Calculated properties

## YLuS3 (Cmcm), (110) surface, 14.3 Å film
r2SCAN results
electron affinity: 4.42 eV

## ZrS2, (001) film, about 13 Å thick, with Se for the outermost S
r2SCAN results
electron affinity: 5.48 eV